Calculated properties

Task: estimate the HSE06 ΔSCF on r2SCAN+rVV10 geometries result for a surface Hf atom (bonded to 4 O and 2 F, and to F of the adsorbate; 1.1 Å below the adsorbate-free surface's top heavy atom; one of 2 alike) beside reacted hexafluorobutadiene (split into C4F5 (on Hf and O) and F (on Hf)) on fluorinated monoclinic HfO₂(001) with 7.6 × 10¹⁴ bridging F atoms/cm² (coverage = 0.95/nm2) (remark: its lab check passed, but had no case like this; one of several forms of this termination; the surface is metastable, as it has a lower form; its calibration, in a metal, may not carry over; other products may be lower; less sure for a transition metal in a compound).
Answer: core-level Hf 4f7/2 binding energy (from the vacuum level of the adsorbate-free surface, calibrated to one measured line) 22.76 eV